r2SCAN predicts that Ga₄RuNi₃La₂ [#115] has an interband ε_2 at 3 eV of 12 and an interband ε_2 at 5 eV of 6.6.
r2SCAN predicts that MgIrGa4 [Pmma] has an interband ε_2 at 0.5 eV of 30, an interband ε_2 at 0.75 eV of 24, an interband ε_2 at 1 eV of 16, an interband ε_2 at 1.25 eV of 22, an interband ε_2 at 1.5 eV of 26 and an interband ε_2 at 2 eV of 31.
r2SCAN gives HfRh₂Ge [#63] an interband ε_2 at 0.5 eV of 18, an interband ε_2 at 0.75 eV of 10, an interband ε_2 at 1 eV of 15, an interband ε_2 at 1.25 eV of 20, an interband ε_2 at 1.5 eV of 19 and an interband ε_2 at 2 eV of 16.
r2SCAN predicts that PtPd₃Sr₄ [#25] has an interband ε_2 at 0.5 eV of 37, an interband ε_2 at 0.75 eV of 29, an interband ε_2 at 1 eV of 27, an interband ε_2 at 1.25 eV of 23, an interband ε_2 at 1.5 eV of 17 and an interband ε_2 at 2 eV of 11.
r2SCAN predicts that Au₄MgLa₂Ge₃ [#115] has an interband ε_2 at 3 eV of 13 and an interband ε_2 at 5 eV of 7.4.
r2SCAN predicts that SnRh₂As [#11] has an interband ε_2 at 0.5 eV of 16, an interband ε_2 at 0.75 eV of 27, an interband ε_2 at 1 eV of 25, an interband ε_2 at 1.25 eV of 27, an interband ε_2 at 1.5 eV of 25 and an interband ε_2 at 2 eV of 22.
r2SCAN+rVV10 gives La₄SbAs₂P [#10] an interband ε_2 at 3 eV of 9.4 and an interband ε_2 at 5 eV of 7.8.
r2SCAN gives ZnSc₂Si₂ [#12] an interband ε_2 at 3 eV of 15 and an interband ε_2 at 5 eV of 11.
r2SCAN predicts that SnPd₄Ba₂As₃ [#115] has an interband ε_2 at 3 eV of 6.3 and an interband ε_2 at 5 eV of 7.2.
r2SCAN predicts that RhCr₄V₅ [#123] has an interband ε_2 at 3 eV of 30 and an interband ε_2 at 5 eV of 9.8.
r2SCAN gives SrYMg2 [P4/mmm] an interband ε_2 at 3 eV of 9.0 and an interband ε_2 at 5 eV of 3.1.
r2SCAN predicts that In₃AuZr₁₂ [#123] has an interband ε_2 at 3 eV of 14 and an interband ε_2 at 5 eV of 6.1.